transition-state theory on PBEsol gives a single Co adatom at an A step (with a square microfacet) of Rh(111) (remark: the same calculation in r2SCAN+rVV10 missed its lab check on barriers) a rate per path of hopping on the terrace (25 °C) of 4.3e+08 s⁻¹, a rate per path of hopping on the terrace (100 °C) of 2.6e+09 s⁻¹, a rate per path of hopping on the terrace (250 °C) of 2e+10 s⁻¹ and a rate per path of hopping on the terrace (400 °C) of 6.2e+10 s⁻¹.

transition-state theory on r2SCAN+rVV10 with PBEsol's prefactor predicts that a single Ir adatom at an A step (with a square microfacet) of Pd(111) (remark: this method missed its lab check on barriers; the adatom is metastable, as it's lower once it enters or rearranges the surface; functionals disagree on its spin; the slab's magnetism may be an artefact; only a scale, as the barrier is under 3 kT) has a rate per path of hopping on the terrace (100 °C) of 1.7e+11 s⁻¹, a rate per path of hopping on the terrace (250 °C) of 3.5e+11 s⁻¹ and a rate per path of hopping on the terrace (400 °C) of 5.3e+11 s⁻¹.